{"compound": "monoclinic HfO2", "space_group": "P21/c", "system": "oxygen-site carbon paired with hafnium-site lutetium, charge +2, spin 1/2, on the O site with 3 Hf at a mean 2.08 Å, about C1 symmetry, nucleus: Hf with 7 O at 2.08 to 2.20 Å, 2.91 Å from the atom with the most spin", "method": "DD-PBE0 on HSE06 geometries", "remark": "the isotropic part lacks core polarization", "isotropic ¹⁷⁷Hf hyperfine coupling a [MHz]": 19.9, "axial ¹⁷⁷Hf hyperfine coupling b (A∥ = a + 2b) [MHz]": 2.13}